Simulation summary

Compound; Space group; Case; Method; Remark; Result
A-type lanthanum(III) oxide; -; Ge-F pair (Ge_La–F_O), charge -1, spin 1/2, on the O site with 4 La at a mean 2.39 Å, about C1 symmetry, nucleus: Ge with 2 O at 1.93 to 1.99 Å and 1 La at 3.24 Å, part of the defect and with the most spin; r2SCAN on HSE06 geometries; "this charge is never the stable one; the sign means little, as η is near 1"; CQ(⁷³Ge) 48.8 MHz
rutile germanium oxide; P4_2/mnm; N-N pair (N_O–N_O), charge -1, spin 1/2, about C1 symmetry, nucleus: Ge with 5 O at 1.89 to 1.90 Å and 1 N at 1.92 Å, 1.92 Å from the atom with the most spin; PBEsol on HSE06 geometries; -; "CQ(⁷³Ge) -16.9 MHz; local spin population from Voronoi analysis -0.003 electrons"